Computed values

We ran rev-vdW-DF2//r2SCAN+rVV10 on the reaction O-H* + Ru(EtCp)2 → O-Ru(EtCp)* + EtCpH (Ru(EtCp)2 = bis(ethylcyclopentadienyl)ruthenium) at a full inhibitor layer of (dimethylamino)trimethylsilane (bound by SiMe3(NMe2) + H* → SiC3H9* + C2H7N; 2.5 per nm²), less one molecule per cell, on α-cristobalite SiO<sub>2</sub>(101) surface with a single-silanol density of 4.9 nm⁻² (1.63 nm² surface unit cell) (remark: not checked against measurements) and found that its adsorbed-product state energy with respect to the isolated reactants is 0.79 eV.

We ran rev-vdW-DF2//r2SCAN+rVV10 on the reaction InCp → In* + C5H5* (InCp = (cyclopentadienyl)indium) on TiN (100), bare (1.16 nm² surface unit cell) (remark: not checked against measurements) and found that its adsorbed-product state energy with respect to the isolated reactants is -0.99 eV.

When the reaction MoCp2H2 → MoH(C5H5)2* + H* (opening one of the surface's Si-Si bonds; MoCp2H2 = bis(cyclopentadienyl)dihydridomolybdenum) on Si(100)-(2×1) with H-Si-Si-H surface dimers (one H per dimer atom) (1.18 nm² surface unit cell) is calculated with rev-vdW-DF2//r2SCAN+rVV10 (remark: not checked against measurements), the adsorbed-product state energy with respect to the isolated reactants is -0.49 eV.

We ran optB88-vdW//rev-vdW-DF2 on the dissociation of cyclo[CH(SiCl<sub>2</sub>)CHCHCHCH]* into cyclo[CH(SiCl)CHCHCHCH]* and Cl* on the Si-terminated (112) surface of tetragonal MoSi<sub>2</sub> (remark: not checked against measurements; the surface itself rearranges) and found that its reaction energy with each species adsorbed separately is -0.07 eV.

When cleavage of adsorbed cyclo[CH(SiCl)CHCHCHCH] into adsorbed cyclopentadienyl and adsorbed SiCl on the mixed Ni/Si-terminated NiSi(111) surface is calculated with rev-vdW-DF2 (remark: not checked against measurements), the reaction energy with each species adsorbed separately is -0.80 eV.

We ran r2SCAN+rVV10 on the reaction [CHO2]* + HfCp(NMe2)3 → NMe2* + [CHO2]Hf(C5H5)(NMe2)2* (HfCp(NMe2)3 = (cyclopentadienyl)tris(dimethylamido)hafnium) at a full inhibitor layer of HCOOH (bound by HCOOH → CHO2* + ½ H2; 6.7 per nm²), less one molecule per cell, on pristine Cu(111) (1.48 nm² surface unit cell) (remark: not checked against measurements) and found that its adsorbed-product state energy with respect to the isolated reactants is -1.35 eV.

We ran rev-vdW-DF2 on SiHCH<sub>3</sub>(ads) → CH<sub>3</sub>(ads) + SiH(ads) on ZrSi<sub>2</sub>(021) (Si termination, axis order c < a < b) (remark: not checked against measurements) and found that its reaction energy with each species adsorbed separately is -0.39 eV.

We ran optB88-vdW//rev-vdW-DF2 on the elementary step TiI₄* + SiI₃* → TiI₃* + SiI₄* on Si-terminated C54-TiSi₂(111) (remark: this method puts whole depositions too far uphill) and found that its reaction energy with each species adsorbed separately is 0.65 eV.

When the elementary step COH* + * → CO* + H* on Rh(211) is calculated with RPBE//rev-vdW-DF2 (remark: not checked against measurements), the reaction energy with each species adsorbed separately is -0.97 eV.

When cyclo[C(C(C)(CH<sub>3</sub>))CCC(CH)CHCH]_ad → cyclo[C(C(C)(CH<sub>3</sub>))CCC(C)CHCH]_ad + H_ad on the (0001) surface of Ru is calculated with rev-vdW-DF2 (remark: not checked against measurements), the reaction energy with each species adsorbed separately is -0.05 eV.

We ran PBE0-D3(BJ) on r2SCAN+rVV10 geometries on the reaction Si-C + H2S → Si-SH + H-C of one molecule with one Si-C bond in hydrogenated amorphous silicon carbonitride (SiCN:H) with 39% H (modelled as Si36N22C28H54) (lowest found in a search over such bonds) (remark: the same calculation in r2SCAN+rVV10 missed its lab check on reaction energies; the glass is a bond-switching model) and found that its energy change on reaction, starting from the free gas and the gas-free glass (negative when favoured) is -1.75 eV.

We ran optB88-vdW//rev-vdW-DF2 on the elementary step HCN* + * → CH* + N* on W(110) (remark: not checked against measurements) and found that its reaction energy with each species adsorbed separately is -0.84 eV.